Calculated properties

crystal	space group	case	functional	remark	average electron effective mass [m0]
Ge3Si3N8	C2	-	r2SCAN	-	0.37
NaCu₂VS₄	P4̄2m, No. 111	-	TM	-	3.06
C₇H₆FN₃O₄S₂	P1, No. 1	-	optB88-vdW	doubtful	7.24
SnZrO3	Amm2	+0.5% biaxial strain in the (010) plane	PBEsol	-	0.36
C₄H₁₀Br₂CuN₁₀	P1̄, No. 2	P = 2 GPa	LDA	doubtful	3.96
lithium metatantalate (LiTaO₃)	R3̄c, No. 167	-	HSE06	doubtful	0.63
ordered CdSe₀.₂Te₀.₈	I4̄, No. 82	-	GLLB-SC	-	0.09
Pb4GeSe3Te2	R-3m	-	HSE06	-	0.16
rhombohedral sodium azide	-	-	PBEsol	-	1.48
ordered Mg₀.₅Cd₀.₅S₀.₇₅Se₀.₂₅	R3̄m, No. 166	-	LDA	doubtful: the gap is so narrow that the bands may be inverted	0.23
Li2GeCl4	I4/mmm	on the lattice of Li2GeBr4	r2SCAN+rVV10	-	0.30
ordered SnS₁.₅Se₀.₅	P1̄, No. 2	-2.4% (001) biaxial strain	r2SCAN+D3(BJ)	doubtful	0.36
C₆H₆N₂O₅	P2₁/c, No. 14	P = 4 GPa	rVV10	-	6.06
PbZnS₂	I4̄2d, No. 122	-	r2SCAN	doubtful	0.45
PbCd₃SeTe₃	Pmm2, No. 25	-	HSE06	-	0.27
C₂₀H₁₂F₂N₄O₄	C2/c, No. 15	+0.5% (100) biaxial strain	rVV10	doubtful	7.98